Simulation summary

CaF2 (Fm-3m), Br on F's site, with the pure elements as reservoirs
functional: HSE06 hybrid DFT
remark: not checked against measurements
defect formation energy at mid-gap: 5.24 eV
lowest-formation-energy charge state at midgap: 0.00 e
defect formation energy at the valence band maximum (q = +2): 0.65 eV
defect formation energy at the valence band maximum (q = 0): 5.24 eV

ordered Mg₀.₅Zn₀.₅O (No. 26), Ta_Mg center, ordered compound, μi set to the pure elements
functional: rev-vdW-DF2 with HSE06 band edges
remark: an unsure finite-size correction; not checked against measurements
defect formation energy at mid-gap: -0.38 eV
lowest-formation-energy charge state at midgap: 3 e

ordered GeSe₀.₇₅S₀.₂₅ (No. 2), Mg_Ge center, ordered alloy, 2i site coordinated by 1 S and 2 Se, average bond length 2.53 Å, elemental reservoirs
functional: rev-vdW-DF2 with HSE06 band edges
remark: not checked against measurements
defect formation energy at mid-gap: -1.41 eV
lowest-formation-energy charge state at midgap: 0.00 e

cubic SrTiO3 (Pm-3m), Ba on Sr's site, with the pure elements as reservoirs
functional: r2SCAN with HSE06 band edges
remark: not checked against measurements
defect formation energy at mid-gap: 0.33 eV
lowest-formation-energy charge state at midgap: 0.00 e

ordered In₀.₂₅Al₀.₇₅P (No. 215), Arᵢ center, ordered compound, μi set to the pure elements
functional: HSE06 hybrid DFT
remark: a lower state may be missing; not checked against measurements
defect formation energy at mid-gap: 5.13 eV
lowest-formation-energy charge state at midgap: 0.00 e
defect formation energy at the valence band maximum (q = +2): 3.66 eV
defect formation energy at the valence band maximum (q = 0): 5.13 eV

luzonite Ga3AlAs4 (P-43m), Si on Ga's site, an ordered alloy, with the pure elements as reservoirs
functional: HSE06 hybrid DFT
remark: not checked against measurements
defect formation energy at mid-gap: 1.00 eV
lowest-formation-energy charge state at midgap: 1 e
defect formation energy at the valence band maximum (q = +1): 0.17 eV

MgAl2O4 spinel (Fd-3m), interstitial Ag, with the pure elements as reservoirs
functional: rev-vdW-DF2 with HSE06 band edges
remark: a lower state may be missing; not checked against measurements
defect formation energy at mid-gap: 6.69 eV
lowest-formation-energy charge state at midgap: 1 e

Aurivillius-phase Bi₂O₉SrTa₂ (No. 36), C_Sr center, atoms exchanged with reservoirs of the pure elements
functional: HSE06 hybrid DFT
remark: not checked against measurements
defect formation energy at mid-gap: 5.64 eV
lowest-formation-energy charge state at midgap: 2 e
defect formation energy at the valence band maximum (q = +2): 1.89 eV
defect formation energy at the valence band maximum (q = 0): 8.85 eV

ordered Ga₀.₅Al₀.₅Sb (No. 115), Naᵢ center, ordered compound, μi set to the pure elements
functional: HSE06 hybrid DFT
remark: a lower state may be missing; not checked against measurements
defect formation energy at mid-gap: 0.25 eV
lowest-formation-energy charge state at midgap: 1 e
defect formation energy at the valence band maximum (q = +1): -0.30 eV

BN (F-43m), Ca on B's site, with the pure elements as reservoirs
functional: HSE06 hybrid DFT
remark: not converged with the cell's size; not checked against measurements
defect formation energy at mid-gap: 10.27 eV
lowest-formation-energy charge state at midgap: -1 e
defect formation energy at the valence band maximum (q = 0): 11.73 eV
defect formation energy at the valence band maximum (q = -1): 13.17 eV

ordered Hf₀.₅Zr₀.₅O₂ (No. 4), Be_Hf center, ordered compound, μi set to the pure elements
functional: r2SCAN with HSE06 band edges
remark: not checked against measurements
defect formation energy at mid-gap: 5.67 eV
lowest-formation-energy charge state at midgap: -2 e

2H-MoTe₂ (No. 194), Pt_Mo center, atoms exchanged with reservoirs of the pure elements
functional: HSE06 hybrid DFT
remark: a hybrid suits this metal reservoir poorly; not checked against measurements
defect formation energy at mid-gap: 1.52 eV
lowest-formation-energy charge state at midgap: 0.00 e
defect formation energy at the valence band maximum (q = +1): 1.34 eV
defect formation energy at the valence band maximum (q = 0): 1.52 eV
defect formation energy at the valence band maximum (q = -1): 2.34 eV
defect formation energy at the valence band maximum (q = -2): 3.40 eV